an O vacancy with added NH near the interface of amorphous HfO2 on amorphous InGaZn4O7, 0.6 Å into the amorphous InGaZn4O7 from interface 1
functional: HSE
remark: one site in one model; the passivant doesn't stay bonded at the defect; includes a wider rearrangement of the stack; this method missed its lab check
(+4/0) charge transition level above the VBM of amorphous InGaZn4O7: 1.45 eV

HfCl4 adsorbed on low-cristobalite SiO2(101) with a surface F density of 4.9 nm⁻², molecularly adsorbed at 0.61 per nm²
functional: ωB97M-V//r²SCAN+rVV10
remark: not checked against measurements
adsorption energy, negative when adsorption is favourable: -0.47 eV